Calculated properties

formula & space group & system & method & remark & A$_{iso}$(¹³C) [MHz] & b(¹³C) (where A∥ = a + 2b) [MHz] & integrated spin magnetization in the atom's Voronoi volume [electrons] \\
\hline
4H-silicon carbide & - & Fe$_{Si}$ center, 4H polytype, charge 0, spin 2, on the hexagonal site of Si, about Cs symmetry, nucleus: C with 3 Si at 1.86 Å and 1 Fe at 1.98 Å, 1.98 Å from the atom with the most spin & PBEsol on HSE06 geometries & - & 5.58 & 3.44 & 0.186 \\
carbon & Fd$\bar{3}$m & Mg$_{C}$ center, charge 0, spin 1, about C3v symmetry, nucleus: C with 4 C at 1.48 to 1.56 Å, 1.48 Å from the atom with the most spin, mean of 3 alike & PBEsol on HSE06 geometries & not a gapped ground state in this method & -4.93 & 0.96 & 0.010 \\